First-principles data

Al3FeSi2 [Pbcn], As replacing Si, 1 in 8 by optB86b-vdW (remark: doubtful: it includes the strain energy of another functional's geometry) → substitution energy E_sub 0.01 eV
Pb6STe5 [P-1], Ga replacing Pb (next to 1 S and 5 Te), 1 in 12 by DFT-PBEsol → substitution energy E_sub 0.71 eV
Zn2HfMg [Fm-3m], In replacing Zn, 1 in 16 by GAM (remark: doubtful: it includes the strain energy of another functional's geometry) → substitution energy E_sub 0.49 eV
Al4Ga4N7P [Pm], Ge replacing Al (site 1 of 4), 1 in 8 by DFT-r2SCAN → substitution energy E_sub 3.65 eV
CuYOSe [P4/nmm], Pd replacing Cu, 1 in 8 by vdW-DF3-opt1 (remark: doubtful: it includes the strain energy of another functional's geometry) → substitution energy E_sub 0.42 eV
Al2Ga4PSb5 [P3m1], Ge replacing Ga (site 4 of 4), 1 in 12 by DFT-HSE06 (remark: doubtful: it includes the strain energy of another functional's geometry) → substitution energy E_sub 1.35 eV
NaO4I [C2/c], Mg substituting for Na, 1 in 4 by DFT-PBEsol → substitution energy E_sub -1.32 eV
WCrN2 [Cm], Mn replacing Cr, 1 in 8 by MACE-MPA-0 (machine-learned potential) → substitution energy E_sub 0.13 eV
CuMgSb [Cmc2_1], Se replacing Sb, 1 in 8 by DFT-HSE06 → substitution energy E_sub -0.06 eV
AlTi3N2 MAX phase, Mo replacing Ti (6-fold site), 1 in 24 by r2SCAN+rVV10 → substitution energy E_sub 3.25 eV
AlGa2In2As5 [I-4m2], Pb replacing In, 1 in 6 by PBEsol+D3 (remark: doubtful: it includes the strain energy of another functional's geometry) → substitution energy E_sub 1.34 eV
LiO8 [P-1], Be replacing Li, 1 in 4 by rVV10 (remark: doubtful: a missing or small moment may come from starting with too little spin, or none) → substitution energy E_sub 0.30 eV
Pd9Zr2Ge [P4/mmm], Ti replacing Zr, 1 in 4 by DFT-PBEsol → substitution energy E_sub 0.74 eV
PtSn2Se6 [C2/m], Cl replacing Se (next to 1 Pt and 2 Sn), 1 in 18 by rVV10 → substitution energy E_sub -0.66 eV
Y5Si3 [P6_3/mcm], Ti replacing Si, 1 in 12 by DFT-r2SCAN → substitution energy E_sub 3.33 eV
RhInNa2O4 [P2/m], Mg replacing Na (site 1 of 2), 1 in 8 by r2SCAN+rVV10 → substitution energy E_sub -0.43 eV